Task: estimate the ωB97X-D3(BJ) result for a reaction intermediate for the protolytic cleavage AlCl3 + N2H4 → Al(NH2NH)Cl2 + HCl (gas phase) (singlet, whose only reacting bonds are the old H-N and the new Al-N, off the path).
Answer: Al-Cl distance (bond that the reaction breaks) 3.98 Å, Al-Cl Mayer bond order (bond that the reaction breaks) 0.04, H-N distance (bond that the reaction breaks) 1.08 Å, H-N Mayer bond order (bond that the reaction breaks) 0.80, Al-N distance (bond that the reaction forms) 1.91 Å and Al-N Mayer bond order (bond that the reaction forms) 1.34

Task: estimate the ωB97X-D3(BJ) result for the product complex of the gas-phase ligand exchange TiCpCl3 + Al(CH3)3 → Ti(CH3)CpCl2 + Al(CH3)2Cl (S = 0).
Answer: Al-Cl distance (bond that the reaction forms) 2.25 Å and Al-Cl Mayer bond order (bond that the reaction forms) 0.66

Q: What does ωB97X-D3(BJ) give for gaseous AlCl(OH2) (name: aquachloroaluminium)?
A: The Al-Cl distance is 2.200 Å, the Al-O distance is 2.377 Å and the Cl-Al-O angle is 82 degrees.

Task: estimate the ωB97X-D3(BJ) result for the pre-reactive complex for gas-phase ligand exchange between ScCl3 and AlH(CH3)2 to form ScHCl2 and Al(CH3)2Cl (S = 0).
Answer: Al-Cl distance (bond that the reaction forms) 2.34 Å and Al-Cl Mayer bond order (bond that the reaction forms) 0.53